Calculated properties

With mBEEF, we obtain for the (001) surface of Ni₂SnAs (nickel tin arsenide) (Pmmn) (13.0 Å film) a DOS within ~0.2 eV of EF of 0.573 states/eV per atom.
Calculations on Sr₄Sb₂N (I4/mmm) with DFT (PBEsol) yield a DOS within ~0.2 eV of EF of 0.637 states/eV per atom, a G_Hill of 21.34 GPa, a modulus of elasticity (Hill average) of 54.73 GPa, a single-crystal elastic constant C11 of 73.70 GPa, a single-crystal elastic constant C12 of 23.79 GPa and a single-crystal elastic constant C13 of 26.01 GPa.
Calculations on the (101) surface of Mg-Ir-Pd compound Mg₅IrPd₄ (P4/mmm) (9.3 Å film) with BEEF-vdW yield a DOS within ~0.2 eV of EF of 0.399 states/eV per atom.
Calculations on the (101) surface of rutile IrO₂ (7.7 Å film) with EV93 yield a DOS within ~0.2 eV of EF of 0.565 states/eV per atom.
With N12, we obtain for the Pd-Ag compound Pd₄Ag (Immm) a DOS within ~0.2 eV of EF of 1.731 states/eV per atom.
Calculations on MgAg3 (P63/mmc) with AM05 yield a DOS within ~0.2 eV of EF of 0.264 states/eV per atom.
With HSE06 hybrid DFT, we obtain for the (101) surface of Fe-Rh-Cu compound Fe₄Rh₅Cu (P4/mmm) (8.8 Å film) a DOS within ~0.2 eV of EF of 0.196 states/eV per atom, a spin polarisation near the Fermi level of -2.41 % and a max. atomic spin moment ms of 3.705 μB.
With vdW-DF-C09, we obtain for the (110) surface of Nb-Au compound NbAu₄ (I4/m) (9.0 Å film) a DOS within ~0.2 eV of EF of 0.648 states/eV per atom.
Calculations on the (001) surface of Sc-Ti compound ScTi₃ (Pmmn) (10.4 Å film) with GAM yield a DOS within ~0.2 eV of EF of 1.627 states/eV per atom.
With HSE06 hybrid DFT, we obtain for a (0001) film of Ta5Mo2 (about 13 Å thick ({111} on the underlying cubic axes), with V for the outermost Ta) a DOS within ~0.2 eV of EF of 0.677 states/eV per atom, a spin polarisation near the Fermi level of 17.79 % and a max. atomic spin moment ms of 2.355 μB.
With BLYP, we obtain for the (110) surface of Nb-V-Mo compound Nb₂VMo (Fm-3m) (4.5 Å film) a DOS within ~0.2 eV of EF of 1.629 states/eV per atom.
With DFT (PBEsol), we obtain for a (100)-oriented film of Ba-Pd-In compound Ba₃Pd₇In₂ (about 14 Å thick (on the ordered crystal's own axes), with Mg for the outermost In) (remark: doubtful: a label or description may not fit the structure that was computed) a DOS within ~0.2 eV of EF of 0.431 states/eV per atom.
With r2SCAN+SOC, we obtain for the (11-20) surface of Zr₂ZnN (zirconium zinc nitride) (R-3m) (9.8 Å film) a DOS within ~0.2 eV of EF of 0.511 states/eV per atom.
Calculations on the (11-20) surface of CaRhSb₂ (calcium rhodium antimonide) (R3m) (6.4 Å film) with r2SCAN meta-GGA yield a DOS within ~0.2 eV of EF of 0.484 states/eV per atom.
Calculations on the (001) surface of Ba2AuO4 (I4/mmm) (6.4 Å film) with HSE12s yield a DOS within ~0.2 eV of EF of 0.047 states/eV per atom.
Calculations on a (001) film of Rh2Ni3 (about 13 Å thick ({110} on the underlying cubic axes)) with vdW-DF-cx yield a DOS within ~0.2 eV of EF of 2.032 states/eV per atom, a spin polarisation near the Fermi level of -23.89 % and a max. atomic spin moment ms of 0.612 μB.
With DFT (PBEsol), we obtain for the (11-20) surface of AlB2-type MoB₂ (7.5 Å film) a DOS within ~0.2 eV of EF of 0.653 states/eV per atom.
With r2SCAN meta-GGA, we obtain for the Mg-Zr-Cu compound Mg₃ZrCu₄ (R-3m) a DOS within ~0.2 eV of EF of 0.409 states/eV per atom.
With DFT (PBEsol), we obtain for the (010) surface of Pt-Cu-In compound Pt₃Cu₂In (Cmmm) (18.1 Å film) a DOS within ~0.2 eV of EF of 0.387 states/eV per atom.
Calculations on a (110)-oriented film of CaYS₂ (calcium yttrium sulfide) (about 11 Å thick ({100} on the underlying cubic axes), with Cd for the outermost Ca) with AM05 yield a DOS within ~0.2 eV of EF of 0.315 states/eV per atom.
With r2SCAN+SOC, we obtain for the (10-10) surface of Sr-Ag-In compound SrAgIn (P-62m) (20.2 Å film) a DOS within ~0.2 eV of EF of 0.559 states/eV per atom.
With PBEsol+D3(BJ), we obtain for the (11-20) surface of Mg-Zn-Ga compound MgZnGa (P-6m2) (10.8 Å film) a DOS within ~0.2 eV of EF of 0.463 states/eV per atom.
Calculations on the (110) surface of V-Cr-Mn compound VCr₂Mn (F-43m) (4.0 Å film) with DFT (PBEsol) (remark: doubtful) yield a DOS within ~0.2 eV of EF of 1.104 states/eV per atom, a spin polarisation near the Fermi level of -9.55 % and a max. atomic spin moment ms of 1.141 μB.
Calculations on the Rh-Pd-Sn compound Rh₂PdSn (I4/mmm) with r2SCAN+rVV10 yield a DOS within ~0.2 eV of EF of 1.254 states/eV per atom and an average band velocity magnitude at EF of 2.733 10⁵ m/s.
With DFT (PBEsol), we obtain for the (110) surface of W-Co-Al compound WCo₅Al₄ (P4/mmm) (3.9 Å film) a DOS within ~0.2 eV of EF of 0.930 states/eV per atom, a spin polarisation near the Fermi level of -40.08 % and a max. atomic spin moment ms of 1.158 μB.
With HSE06 hybrid DFT, we obtain for the (110) surface of Mg-Sc-Zn-In compound MgScZnIn (F-43m) (16.8 Å film) a DOS within ~0.2 eV of EF of 0.364 states/eV per atom.
Calculations on the (110) surface of Ni₅As₂ (nickel arsenide) (Ibam) (10.3 Å film) with DFT (PBEsol) yield a DOS within ~0.2 eV of EF of 0.717 states/eV per atom.
Calculations on the Ba-Rh-Pd-Ga compound BaRhPd₂Ga₄ (R-3m) with HSE06 hybrid DFT yield a DOS within ~0.2 eV of EF of 0.374 states/eV per atom.
Calculations on the (110) surface of HfNbN2 (Pbcm) (8.0 Å film) with vdW-DF yield a DOS within ~0.2 eV of EF of 0.500 states/eV per atom.
With HISS, we obtain for the (10-10) surface of W-Ni compound WNi₂ (P6/mmm) (7.0 Å film) a DOS within ~0.2 eV of EF of 0.653 states/eV per atom.
With r2SCAN meta-GGA, we obtain for the (100) surface of NiAsS (Pca2₁) (8.4 Å film) a DOS within ~0.2 eV of EF of 0.450 states/eV per atom.
With MS0, we obtain for the (100) surface of Hf3CSb (Cmcm) (3.5 Å film) a DOS within ~0.2 eV of EF of 0.720 states/eV per atom.